crystal  symmetry  theory  remark  result  measured
rutile MnF2  -  PBEsol+U, on the crystal relaxed again in that  -  ω_max(Γ) with LO-TO splitting 479 cm^-1  -
antifluorite Mg2Si  -  r2SCAN+D3  -  ω_max(Γ) with LO-TO splitting 362 cm^-1; LO(Γ) frequency 362 cm^-1  zone-centre LO phonon 350 cm⁻¹ (300 K, free-carrier Drude term subtracted, dispersive Fourier reflection spectroscopy)
zinc-blende CdTe  F-43m  PBEsol  -  ω_max(Γ) with LO-TO splitting 162 cm^-1; LO(Γ) frequency 162 cm^-1  zone-centre LO phonon 167 cm⁻¹ (293 K)
covellite CuS  P63/mmc  BEEF-vdW  the same as without the splitting, since it is a metal in BEEF-vdW  ω_max(Γ) with LO-TO splitting 431 cm^-1  -
chalcopyrite ZnSnP2  I-42d, No. 122  HSEsol  -  ω_max(Γ) with LO-TO splitting 374 cm^-1  -
geikielite (MgTiO3)  R-3  PBE+D3  -  ω_max(Γ) with LO-TO splitting 794 cm^-1  -
AlN  F-43m  r2SCAN+D3  -  ω_max(Γ) with LO-TO splitting 920 cm^-1; LO(Γ) frequency 920 cm^-1  zone-centre LO phonon 897 cm⁻¹ (zincblende)
zero-dimensional perovskite Cs4PbBr6  -  LDA  -  ω_max(Γ) with LO-TO splitting 135 cm^-1  -
rhombohedral Sb2Te3  R-3m  BLYP  it relaxed far from the starting structure  ω_max(Γ) with LO-TO splitting 154 cm^-1  -
SbSeI  Pnma, No. 62  BLYP  it relaxed far from the starting structure  ω_max(Γ) with LO-TO splitting 213 cm^-1  -
lithium vanadium oxide LiV3O8  P2_1/m, No. 11  r2SCAN0  -  ω_max(Γ) with LO-TO splitting 1140 cm^-1  -
Ti2AlC MAX phase  P6_3/mmc, No. 194  optB88-vdW  the same as without the splitting, since it is a metal in optB88-vdW  ω_max(Γ) with LO-TO splitting 637 cm^-1  -
perovskite KMgF3  Pm-3m  revPBE+D3  -  ω_max(Γ) with LO-TO splitting 532 cm^-1  -
titanium indium carbide Ti2InC  P6_3/mmc, No. 194  LAK  the same as without the splitting, since it is a metal in LAK  ω_max(Γ) with LO-TO splitting 632 cm^-1  -
neodymium zirconium oxide Nd2Zr2O7  Fd-3m, No. 227  HSE06  -  ω_max(Γ) with LO-TO splitting 762 cm^-1  -
rocksalt LaS  Fm-3m, No. 225  revPBE+D3  the same as without the splitting, since it is a metal in revPBE+D3  ω_max(Γ) with LO-TO splitting 273 cm^-1  -
orthorhombic K3SbS4  -  r2SCAN  -  ω_max(Γ) with LO-TO splitting 389 cm^-1  -
o-TbMnO3  -  revPBE  -  ω_max(Γ) with LO-TO splitting 643 cm^-1  -
rocksalt TiN  Fm-3m, No. 225  r2SCAN-L  the same as without the splitting, since it is a metal in r²SCAN-L  ω_max(Γ) with LO-TO splitting 518 cm^-1  -
orthorhombic PdSe2  Pbca  revPBE  it relaxed far from the starting structure  ω_max(Γ) with LO-TO splitting 252 cm^-1  -
CdSiP2  I-42d  PBE  -  ω_max(Γ) with LO-TO splitting 482 cm^-1  -
chalcopyrite CuFeS2  -  PBEsol+U, on the crystal relaxed again in that, with a U of 3.5 eV on Fe  -  ω_max(Γ) with LO-TO splitting 372 cm^-1  -
γ-CuI  F-43m  r2SCAN+rVV10  -  ω_max(Γ) with LO-TO splitting 150 cm^-1; LO(Γ) frequency 150 cm^-1  zone-centre LO phonon 18.7 meV (zincblende, 4 K)
scheelite-type BaWO4  -  r2SCAN0  -  ω_max(Γ) with LO-TO splitting 978 cm^-1  -